Relaxed structures from a DFT study of OH adsorbed on Si-terminated IrSi(011) (axes b < a < c) precovered with 15.3 Si per nm²

They can include metastable forms and reference structures, such as a clean host or a free molecule. Learned potentials proposed many of the starting structures, and made any amorphous part.

A slab (HIr48OSi72), relaxed in rev-vdW-DF2 with the first 48 atoms held:
122
Lattice="13.176 0 0 -5.5698 11.9409 0 0 0 25" pbc="T T F"
Si 6.923 2.416 6
Si -0.296 2.818 6
Si 2.237 5.401 6
Si 8.194 5.803 6
Si -2.449 8.386 6
Si 3.507 8.788 6
Si 6.04 11.371 6
Si -1.179 11.774 6
Ir 0.398 0.6 6.788
Ir 4.62 2.107 6.788
Ir 8.888 3.585 6.788
Ir -0.066 5.092 6.788
Ir 4.201 6.571 6.788
Ir 8.423 8.078 6.788
Ir -0.485 9.556 6.788
Ir 3.737 11.063 6.788
Ir 6.696 0.194 7.05
Ir 10.963 1.672 7.05
Ir 2.009 3.179 7.05
Ir 6.277 4.657 7.05
Ir -2.677 6.164 7.05
Ir 1.59 7.643 7.05
Ir 5.812 9.15 7.05
Ir -3.096 10.628 7.05
Si 2.703 0.961 7.837
Si 8.66 1.364 7.837
Si 11.193 3.947 7.837
Si 3.973 4.349 7.837
Si 6.506 6.932 7.837
Si -0.713 7.334 7.837
Si 1.82 9.917 7.837
Si 7.777 10.319 7.837
Si 12.434 0.724 8.916
Si 5.215 1.126 8.916
Si 7.747 3.709 8.916
Si 0.528 4.111 8.916
Si 3.061 6.694 8.916
Si 9.018 7.096 8.916
Si -1.625 9.68 8.916
Si 4.331 10.082 8.916
Ir 10.131 0.415 9.704
Ir 1.222 1.894 9.704
Ir 5.444 3.401 9.704
Ir 9.712 4.879 9.704
Ir 0.758 6.386 9.704
Ir 5.025 7.864 9.704
Ir -3.929 9.371 9.704
Ir 0.339 10.849 9.704
Ir -1.366 2.995 9.915
Ir 3.321 0.022 10.024
Ir 7.525 1.504 9.996
Ir 2.821 4.489 9.959
Ir 7.103 5.969 10.038
Ir -1.83 7.484 10.001
Ir 2.431 8.951 9.968
Ir 6.651 10.457 9.955
Si 9.513 2.67 10.642
Si 3.478 2.326 10.708
Si 7.314 8.26 10.724
Si 0.18 8.604 10.726
Si -4.546 11.61 10.737
Si -1.161 5.243 10.757
Si 4.808 5.618 10.759
Si 2.614 11.22 10.769
Si 0.153 2.081 11.802
Si 8.525 4.98 11.813
Si 1.372 5.507 11.843
Si 3.911 8.005 11.822
Si -0.804 10.997 11.849
Si 5.168 11.326 11.787
Si 6.003 2.463 11.857
Si -3.348 8.367 11.855
Ir 11.012 1.689 12.393
Ir -2.693 6.136 12.6
Ir 5.865 9.186 12.604
Ir 6.725 0.219 12.686
Ir 4.049 1.246 12.747
Ir 8.298 2.681 12.723
Ir 1.656 7.76 12.747
Ir -3.096 10.639 12.668
Ir 2.012 3.321 12.793
Ir 3.657 5.794 12.834
Ir 7.867 7.187 12.829
Ir -1.069 8.695 12.767
Ir 6.262 4.712 12.882
Ir 3.269 10.246 12.902
Ir 7.455 11.717 12.854
Ir -0.601 4.347 13.013
Si 10.323 3.725 13.538
Si 9.163 0.561 13.562
Si 4.34 3.512 13.635
Si 8.184 9.49 13.629
Si 0.868 9.974 13.589
Si 1.796 0.957 13.668
Si -0.363 6.618 13.671
Si 5.582 6.985 13.668
Si 12.031 1.288 14.603
Si 7.87 4.135 14.725
Si 0.516 3.092 14.79
Si 9.53 5.895 14.813
Si 4.97 9.252 14.852
Si 1.915 6.759 14.977
Si 6.549 0.403 15.114
Si 2.431 4.425 15.067
Si 2.632 8.981 15.098
Si -2.841 10.312 15.063
Si 4.521 1.507 15.201
Si 6.653 10.877 15.221
Si -0.942 8.948 15.283
Si 8.388 1.886 15.412
Si 5.837 5.023 15.399
Si 7.909 7.496 15.363
Si -1.462 4.935 15.472
Si 2.547 0.538 15.861
Si 10.614 2.797 15.858
Si -0.178 6.837 16.178
Si 5.706 7.247 16.202
Si 8.41 9.595 16.21
Si 0.896 10.205 16.174
Si 4.251 3.591 16.315
O 1.849 0.753 17.356
H 1.983 1.617 17.783

A slab (HIr48OSi72), relaxed in rev-vdW-DF2 with the first 48 atoms held:
122
Lattice="13.176 0 0 -5.5698 11.9409 0 0 0 25" pbc="T T F"
Si 6.923 2.416 6
Si -0.296 2.818 6
Si 2.237 5.401 6
Si 8.194 5.803 6
Si -2.449 8.386 6
Si 3.507 8.788 6
Si 6.04 11.371 6
Si -1.179 11.774 6
Ir 0.398 0.6 6.788
Ir 4.62 2.107 6.788
Ir 8.888 3.585 6.788
Ir -0.066 5.092 6.788
Ir 4.201 6.571 6.788
Ir 8.423 8.078 6.788
Ir -0.485 9.556 6.788
Ir 3.737 11.063 6.788
Ir 6.696 0.194 7.05
Ir 10.963 1.672 7.05
Ir 2.009 3.179 7.05
Ir 6.277 4.657 7.05
Ir -2.677 6.164 7.05
Ir 1.59 7.643 7.05
Ir 5.812 9.15 7.05
Ir -3.096 10.628 7.05
Si 2.703 0.961 7.837
Si 8.66 1.364 7.837
Si 11.193 3.947 7.837
Si 3.973 4.349 7.837
Si 6.506 6.932 7.837
Si -0.713 7.334 7.837
Si 1.82 9.917 7.837
Si 7.777 10.319 7.837
Si 12.434 0.724 8.916
Si 5.215 1.126 8.916
Si 7.747 3.709 8.916
Si 0.528 4.111 8.916
Si 3.061 6.694 8.916
Si 9.018 7.096 8.916
Si -1.625 9.68 8.916
Si 4.331 10.082 8.916
Ir 10.131 0.415 9.704
Ir 1.222 1.894 9.704
Ir 5.444 3.401 9.704
Ir 9.712 4.879 9.704
Ir 0.758 6.386 9.704
Ir 5.025 7.864 9.704
Ir -3.929 9.371 9.704
Ir 0.339 10.849 9.704
Ir -1.367 2.989 9.923
Ir 3.321 0.025 10.014
Ir 7.532 1.51 10.01
Ir 2.82 4.487 9.96
Ir 7.098 5.97 10.032
Ir -1.825 7.485 9.988
Ir 2.435 8.95 9.973
Ir 6.648 10.46 9.957
Si 3.471 2.325 10.72
Si 9.522 2.658 10.658
Si 7.295 8.268 10.719
Si 0.187 8.597 10.724
Si -4.555 11.623 10.728
Si -1.14 5.239 10.751
Si 4.805 5.619 10.759
Si 2.616 11.223 10.765
Si 0.165 2.071 11.819
Si 8.511 4.986 11.795
Si 3.92 8.001 11.833
Si -3.35 8.363 11.821
Si -0.789 10.991 11.831
Si 5.17 11.347 11.795
Si 6.044 2.473 11.859
Si 1.361 5.489 11.856
Ir 11.026 1.697 12.484
Ir -2.682 6.159 12.536
Ir 5.864 9.199 12.64
Ir -3.098 10.638 12.576
Ir 6.714 0.23 12.696
Ir 4.07 1.242 12.745
Ir 8.347 2.674 12.785
Ir 2.032 3.295 12.814
Ir 3.672 5.782 12.836
Ir 7.869 7.188 12.796
Ir 1.654 7.744 12.755
Ir -1.073 8.697 12.751
Ir 6.29 4.699 12.889
Ir 3.253 10.235 12.877
Ir 7.47 11.719 12.86
Ir -0.59 4.335 12.999
Si 10.318 3.869 13.388
Si 9.162 0.522 13.579
Si 8.211 9.487 13.611
Si 0.866 9.969 13.585
Si 1.833 0.932 13.702
Si 4.359 3.502 13.653
Si -0.4 6.606 13.672
Si 5.596 6.969 13.668
Si 12.078 1.246 14.632
Si 7.922 4.136 14.747
Si 0.523 3.094 14.814
Si 9.643 5.849 14.811
Si 4.99 9.182 14.9
Si 1.856 6.74 14.994
Si -2.797 10.386 14.992
Si 6.548 0.423 15.134
Si 2.449 4.429 15.071
Si 2.64 8.947 15.07
Si 4.476 1.476 15.232
Si 6.684 10.812 15.21
Si 7.989 7.462 15.31
Si -0.954 8.938 15.285
Si 8.433 1.864 15.427
Si 5.865 4.989 15.395
Si -1.511 4.624 15.528
Si 2.462 0.571 15.984
Si -0.29 6.741 16.133
Si 0.907 10.186 16.139
Si 10.691 2.437 16.188
Si 5.807 7.204 16.21
Si 8.497 9.567 16.157
Si 4.266 3.573 16.311
O 10.719 2.026 17.8
H 11.544 2.186 18.287

A slab (HIr48OSi72), relaxed in rev-vdW-DF2 with the first 48 atoms held:
122
Lattice="13.176 0 0 -5.5698 11.9409 0 0 0 25" pbc="T T F"
Si 6.923 2.416 6
Si -0.296 2.818 6
Si 2.237 5.401 6
Si 8.194 5.803 6
Si -2.449 8.386 6
Si 3.507 8.788 6
Si 6.04 11.371 6
Si -1.179 11.774 6
Ir 0.398 0.6 6.788
Ir 4.62 2.107 6.788
Ir 8.888 3.585 6.788
Ir -0.066 5.092 6.788
Ir 4.201 6.571 6.788
Ir 8.423 8.078 6.788
Ir -0.485 9.556 6.788
Ir 3.737 11.063 6.788
Ir 6.696 0.194 7.05
Ir 10.963 1.672 7.05
Ir 2.009 3.179 7.05
Ir 6.277 4.657 7.05
Ir -2.677 6.164 7.05
Ir 1.59 7.643 7.05
Ir 5.812 9.15 7.05
Ir -3.096 10.628 7.05
Si 2.703 0.961 7.837
Si 8.66 1.364 7.837
Si 11.193 3.947 7.837
Si 3.973 4.349 7.837
Si 6.506 6.932 7.837
Si -0.713 7.334 7.837
Si 1.82 9.917 7.837
Si 7.777 10.319 7.837
Si 12.434 0.724 8.916
Si 5.215 1.126 8.916
Si 7.747 3.709 8.916
Si 0.528 4.111 8.916
Si 3.061 6.694 8.916
Si 9.018 7.096 8.916
Si -1.625 9.68 8.916
Si 4.331 10.082 8.916
Ir 10.131 0.415 9.704
Ir 1.222 1.894 9.704
Ir 5.444 3.401 9.704
Ir 9.712 4.879 9.704
Ir 0.758 6.386 9.704
Ir 5.025 7.864 9.704
Ir -3.929 9.371 9.704
Ir 0.339 10.849 9.704
Ir -1.366 2.995 9.915
Ir 3.321 0.023 10.023
Ir 7.525 1.504 9.996
Ir 2.821 4.487 9.959
Ir 7.103 5.97 10.038
Ir -1.83 7.484 10
Ir 2.431 8.951 9.968
Ir 6.651 10.458 9.956
Si 9.513 2.67 10.642
Si 3.479 2.324 10.711
Si 7.313 8.26 10.724
Si 0.18 8.604 10.725
Si -4.546 11.611 10.736
Si -1.161 5.244 10.755
Si 4.808 5.619 10.759
Si 2.614 11.221 10.768
Si 0.152 2.082 11.802
Si 8.525 4.979 11.813
Si 1.373 5.505 11.843
Si 3.911 8.004 11.822
Si -0.805 10.998 11.848
Si 5.166 11.326 11.787
Si 6.002 2.463 11.858
Si -3.348 8.366 11.853
Ir 11.012 1.688 12.394
Ir -2.693 6.135 12.599
Ir 5.864 9.187 12.607
Ir 6.722 0.22 12.686
Ir 8.298 2.68 12.723
Ir 1.656 7.758 12.747
Ir -3.096 10.638 12.662
Ir 4.05 1.247 12.753
Ir 2.011 3.319 12.796
Ir 3.657 5.793 12.835
Ir 7.867 7.188 12.827
Ir -1.069 8.693 12.764
Ir 6.262 4.712 12.877
Ir 3.266 10.246 12.9
Ir 7.455 11.717 12.853
Ir -0.603 4.345 13.009
Si 10.322 3.725 13.537
Si 9.162 0.56 13.562
Si 4.339 3.514 13.64
Si 8.184 9.49 13.626
Si 0.868 9.973 13.587
Si 1.793 0.956 13.668
Si -0.364 6.616 13.67
Si 5.582 6.984 13.669
Si 12.031 1.288 14.603
Si 7.869 4.135 14.722
Si 0.507 3.099 14.793
Si 9.531 5.894 14.813
Si 4.97 9.249 14.855
Si 1.915 6.757 14.977
Si 6.542 0.401 15.112
Si 2.425 4.422 15.077
Si 2.631 8.979 15.098
Si -2.839 10.307 15.056
Si 4.515 1.509 15.212
Si 6.652 10.877 15.22
Si -0.942 8.941 15.279
Si 8.382 1.885 15.409
Si 5.833 5.017 15.395
Si 7.908 7.492 15.362
Si -1.462 4.931 15.474
Si 2.532 0.54 15.853
Si 10.61 2.796 15.857
Si -0.178 6.834 16.179
Si 5.706 7.242 16.201
Si 8.412 9.592 16.207
Si 0.892 10.203 16.172
Si 4.245 3.591 16.32
O 1.727 0.911 17.266
H 2.146 0.69 18.113
